DFT results

compound	space group	case	functional	remark	result
amorphous Ga-Zn mixed oxide with a molar Ga-to-Zn ratio of 1:1	-	O atom (neighbours Ga at 1.85 Å (which has 3 O), Ga at 1.88 Å (4 O), Zn at 1.92 Å (3 O); 2.8 Å from the defect) at an O vacancy (charge 0; the missing O was bonded to 2 Ga and 2 Zn; nearest metals Zn at 1.7 Å, Ga at 1.8 Å, Ga at 1.8 Å, Zn at 2.6 Å and Zn at 3.1 Å), spectrum broadened by 1 eV, photon energies calibrated using the experimental ZnO peak	LAK with a full core hole on r2SCAN geometries	not checked against measurements; a learned potential made the glass	O K-edge XAS peak cross-section (1st of 3 peaks) 1.13 Mb; X-ray absorption cross-section σ at the 2nd of 3 O K-edge peaks 0.80 Mb; oxygen K-edge X-ray absorption cross section at peak 3 of 3 0.46 Mb
amorphous Ta2O5 with 4.7 OH per nm²	-	surface O atom (bonded to 2 Ta, and to Ti of the adsorbate; 2.9 Å below the adsorbate-free surface's top heavy atom) beside the adsorbed product of the step O-Ti(NMe2)3* + H2O → O-Ti(NMe2)2(OH)* + HNMe2 (earlier: Ti(NMe2)4 binds at O-H and loses NMe2 as HNMe2), coverage 0.79 per nm²	r2SCAN ΔSCF on r2SCAN+rVV10 geometries	its lab check passed, but had no case like this; one small patch, and a learned potential made the glass; the surface is metastable, as it has a lower form; the product may have lower forms	E_B(O 1s) (adsorbate-free surface E_vac = 0, calibrated to one experimental line) 535.15 eV; O 1s core-level shift with respect to the substrate line -0.09 eV; initial-state contribution to the O 1s core-level shift relative to the substrate peak -0.05 eV; final-state (screening) contribution to the O 1s binding energy shift from the substrate line -0.04 eV
amorphous multicomponent oxide with In, Ga and Zn cations in a mole ratio of 1:3:6	-	O atom (bonded to 1 In, 1 Ga and 1 Zn; 3.46 Å from the defect) at interstitial H (charge -1; as a hydroxyl; nearest metals Zn at 2.3 Å, Zn at 2.3 Å, Zn at 2.6 Å, Zn at 2.7 Å and In at 2.8 Å)	HSE06 on r2SCAN geometries	such values missed their lab check; a learned potential made the glass; metals trap two of the electrons, and in HSE06 such forms are almost never as stable as charge +1	nuclear quadrupole coupling constant C_Q of ¹⁷O 4.88 MHz
monoclinic ZrO2	P21/c	F on O's site next to Si on Zr's site, charge +1, at a 3-fold site of O, C1 symmetry, atom: the defect's Si, with 5 O as neighbours	PBEsol at r2SCAN's lattice	-	highest single-atom vibrational wavenumber with all other atoms frozen 513 cm⁻¹
ScAl	Pm-3m	interstitial B, most stable site, B next to 2 Al and 4 Sc	r2SCAN	-	nearest B–Al separation 2.00 Å; nearest B–Sc separation 2.27 Å; shortest distance from B to any Al site of the undistorted host lattice 1.69 Å
N on Si's site near the interface of nitrided SiO2 on Si(001)	-	z = 2.6 Å into Si, with z = 0 at interface 1	TASK	one site in one model; includes a wider rearrangement of the stack; the same calculation in HSE06 missed its lab check	0/-1 CTL with respect to the VBM of Si 0.02 eV
α-cristobalite SiO2(101) with 4.9 single silanols per nm²	-	band of the O-H stretch of hydrogen-bonded OH bonded to Si (one mode per cell) at the reacting site after the step Hf-O-H* + Hf(NMe2)4 → Hf-O-Hf(NMe2)3* + HNMe2 (earlier: HfCl4 binds at O-H and loses Cl as HCl, then H2O replaces the grafted group's Cl with OH, releasing HCl (three times)), 1.6 nm² cell	r2SCAN+rVV10	the product may have lower forms	mean length of the bonds involved in the stretch 1.049 Å; bond-projected interatomic force constant in Cartesian coordinates 19.0 eV/Å²; hydrogen-bonded H···N separation 1.60 Å
the reaction Ir(acac)3* → Ir(acac)2* + acac* on Ir(211) precovered with 2.2 B per nm²	-	1.82 nm² cell, acac: acetylacetonate	rev-vdW-DF2	DFT didn't follow the whole path	r(Ir···O) of the scissile bond in the transition structure 2.01 Å; rigid-slab imaginary frequency at the first-order saddle point, given as a positive number 118 cm⁻¹; net adsorbate charge at the transition state from Bader analysis -0.42 e; zero-point energy contribution to the forward activation barrier -0.08 eV
amorphous In-Zn mixed oxide with a molar In-to-Zn ratio of 2:1	-	Zn atom (bonded to 4 O at 1.87 to 2.19 Å), non-defective cell, melt-quench realization 3	r2SCAN	such values missed their lab check; a learned potential made the glass	⁶⁷Zn NMR quadrupolar coupling parameter C_Q 34.9 MHz; electric-field-gradient (EFG) asymmetry η 0.63
surface reaction CH3CH2I_ads → C2H5_ads + I_ads on Ru(0001) with 2.9 × 10¹⁴ cm⁻² of preadsorbed PF3	-	slab cell with a surface area of 1.02 nm²	harmonic transition-state theory on rev-vdW-DF2	this method missed its lab check on clean surfaces' barriers; any barrier to entering the layer is left out	log10(reaction probability per collision from the gas) at 300 °C, site blocking by the layer ignored 0.0
amorphous multicomponent oxide with In, Ga and Zn cations in a mole ratio of 10:1:1	-	O atom (bonded to 3 In and 1 Zn; 2.65 Å from the defect) at an O vacancy holding one H (charge -1; as H on metal; the missing O was bonded to 3 In and 1 Zn; nearest metals In at 2.1 Å, In at 2.1 Å, Zn at 2.2 Å, In at 2.6 Å and Zn at 3.7 Å)	r2SCAN	such values missed their lab check; a learned potential made the glass; it may ionize in a larger cell; metals trap two of the electrons, and in HSE06 such forms are almost never as stable as charge +1	nuclear quadrupole coupling constant C_Q of ¹⁷O 2.07 MHz; electric-field-gradient (EFG) asymmetry η 0.46
solid Mn(C7H11)(PMe3)(CO)2 (C7H11 has SMILES C=C(C)[CH-]C(=C)C)	-	molecular solid crystallizing in Pnma with 4 formula units in the primitive cell	PBE0-D4//rev-vdW-DF2	the same calculation in rev-vdW-DF2 missed its lab check on differences between like compounds; melting and decomposition are ignored; this method overstates metal-organics' vapor pressures, on average over tenfold; a very soft mode may overstate the entropy and pressure	log10 of the vapor pressure in Pa at 25 °C 1.3; log10 of the vapor pressure in Pa at 50 °C 2.5; log10 of the vapor pressure in Pa at 100 °C 4.5; log10 of the vapor pressure in Pa at 150 °C 5.9; temperature giving 1 Torr saturation vapor pressure over the solid 314 K
clean (111) surface of copper	-	band of the Mo-C stretch of C bonded to Mo and O (one mode per cell) at the reacting site after the step Mo(CO)6 → Mo(CO)5* + CO*, 0.9 nm² per periodic cell	r2SCAN+rVV10	the product may have lower forms	mean length of the bonds involved in the stretch 2.041 Å; bond-projected interatomic force constant in Cartesian coordinates 6.1 eV/Å²
hydroxylated m-HfO2(-111) with terminal and bridging OH coverages of 2.3 and 2.3 nm⁻²	-	Cl atom (bonded to Hf of the surface) of reacted WCl6 (split into Cl5W (on Hf and O) and Cl (on Hf)), adsorbate coverage of 0.76 per nm²	PBEsol ΔSCF on r2SCAN+rVV10 geometries	its lab check passed, but had no case like this; other products may be lower	E_B(Cl 2p3/2) (adsorbate-free surface E_vac = 0, calibrated to one experimental line) 202.82 eV
amorphous Ga-Zn mixed oxide with a molar Ga-to-Zn ratio of 1:5	-	Ga atom (neighbours O at 1.84, 1.84 and 1.85 Å; H at 1.67 Å; nearest metal Zn at 3.04 Å; 1.67 Å from the defect) at an O vacancy holding one H (charge +1; as H on metal; the missing O was bonded to 1 Ga and 2 Zn; nearest metals Ga at 1.7 Å, Zn at 1.9 Å, Zn at 2.1 Å, Ga at 3.2 Å and Zn at 3.2 Å)	r2SCAN	such values missed their lab check; a learned potential made the glass	⁷¹Ga QCC (C_Q) 7.2 MHz; electric-field-gradient (EFG) asymmetry η 0.45
amorphous multicomponent oxide with In, Ga and Zn cations in a mole ratio of 1:4:1	-	O atom (bonded to 2 In and 1 Ga at 1.87 to 2.15 Å), non-defective cell, melt-quench realization 5	r2SCAN	such values missed their lab check; a learned potential made the glass	nuclear quadrupole coupling constant C_Q of ¹⁷O 6.94 MHz; electric-field-gradient (EFG) asymmetry η 0.33